Calculated properties

solid Ga(py)Br3, molecular crystal, space group P21/c, 4 formula units per primitive cell | rev-vdW-DF2 | Ga-Br bond length (avg.) 2.335 Å | Ga-N bond length (avg.) 2.004 Å | shortest intermolecular bromine–hydrogen contact distance 2.80 Å | shortest intermolecular bromine–carbon contact distance 3.61 Å | shortest intermolecular bromine–nitrogen contact distance 3.52 Å | shortest intermolecular bromine–gallium contact distance 4.31 Å